Simulation summary

first-order saddle point along the gas-phase oxidative-addition pathway from RhH(PF3)3 + HCl to RhH2Cl(PF3)3, on the singlet potential energy surface by ωB97X-D3(BJ) → Cl-H distance (breaking bond) 1.58 Å, Cl-H Mayer bond order (breaking bond) 0.43, Rh-Cl distance (forming bond) 2.47 Å, Rh-Cl Mayer bond order (forming bond) 0.57, Rh-H distance (forming bond) 1.69 Å, Rh-H Mayer bond order (forming bond) 0.47